[r2SCAN meta-GGA] CoSb3 (Im-3), neutral Sb vacancy, 32-atom cell (remark: doubtful: the moment doesn't fit the electron count, so bands are partly filled on this k-mesh): net spin magnetic moment per cell = 1.5 Bohr magnetons, largest single-site spin moment (m_max) = 0.783 Bohr magnetons
[r2SCAN meta-GGA] Na2NbO6Ta (No. 146), Hf_Ta, 1 in every 4 substituted: net spin magnetic moment per cell = 1 Bohr magnetons, largest single-site spin moment (m_max) = 0.115 Bohr magnetons
[DFT (PBE)] M-type lutetium orthotantalate (No. 15), neutral V_Ta, 24-atom supercell: net spin magnetic moment per cell = 5.001 Bohr magnetons, largest single-site spin moment (m_max) = 0.920 Bohr magnetons
[r2SCAN meta-GGA] CdZn4O5 (Cm), neutral Zn vacancy (site 3 of 4), 30-atom cell: net spin magnetic moment per cell = 2 Bohr magnetons, largest single-site spin moment (m_max) = 0.381 Bohr magnetons
[DFT-LDA] ordered Mg0.8Zn0.2O (No. 166), N_O (site 3 of 3), 1 in every 20 substituted: net spin magnetic moment per cell = 1 Bohr magnetons, largest single-site spin moment (m_max) = 0.595 Bohr magnetons
[r2SCAN meta-GGA] zinc metasilicate (ZnSiO3) (No. 8), neutral V_Si (5-fold site), 30-atom supercell: net spin magnetic moment per cell = 4 Bohr magnetons, largest single-site spin moment (m_max) = 0.533 Bohr magnetons
[r2SCAN+rVV10] O7Si2SnZn (No. 5), Sb_Si, 1 in every 6 substituted (remark: doubtful): net spin magnetic moment per cell = 0.988 Bohr magnetons
[PBE0] dipotassium disulfide (KS) (No. 189), Br_S (site 2 of 2), x_Br = 5.56% (remark: doubtful): net spin magnetic moment per cell = 1 Bohr magnetons, largest single-site spin moment (m_max) = 0.501 Bohr magnetons